Calculated properties

PBEsol run on Cl at the Σ11 (332)[1-10] symmetric tilt grain boundary in bcc Mo, 0.93 nm² per solute atom (remark: the same calculation in r2SCAN missed its lab check) finished: lowest segregation energy, referenced to a substitutional site in bulk Mo (negative values favour segregation) = -1.56 eV